DFT results

rhombohedral perovskite lanthanum aluminium oxide, Al vacancy (V_{Al}), in its lowest form at each charge by HSE06 (remark: rough, as the host's stress is far from linear; not checked against measurements) → relaxation volume in charge state -3 with the Fermi level at the valence band maximum 9.9 Å^3, relaxation volume (charge state -3, electron reservoir at the CBM) 14.2 Å^3, formation energy shift per percent of tensile biaxial (001) strain, q = -3, at E_F = E_V -179 meV/%, formation energy strain slope, uniaxial tension ∥ [100], q = -3, E_F − E_VBM = 0 -39 meV/%
pentamolybdenum trisilicide (Mo5Si3) (space group #140), Mo vacancy (V_{Mo}), the 4b Mo site by r²SCAN → defect relaxation volume (192-site supercell) -7.5 Å^3, vacancy-to-nearest-Mo distance 2.29 Å
platinum dialuminide (PtAl2) (space group #225), Al on the Pt site (Al_{Pt}) by r²SCAN → defect relaxation volume (96-site supercell) 5.0 Å^3, Bader charge of the Al antisite atom -1.90 e
Rh (space group Fm-3m), interstitial Br, most stable site, Br next to 6 Rh by r²SCAN (remark: rough, from a coarse k-mesh) → defect relaxation volume 27.3 Å^3